Crystal & Space group & Case & Theory & Work function Φ [eV] \\
\hline
Sn$_{2}$PbSi & R3m & (11$\bar{2}$0) slab, 6.7 Å film & r²SCAN & 4.77 \\
Co3NiCu2 & C2/m & (100) surface, 6.2 Å film & LDA & 5.20 \\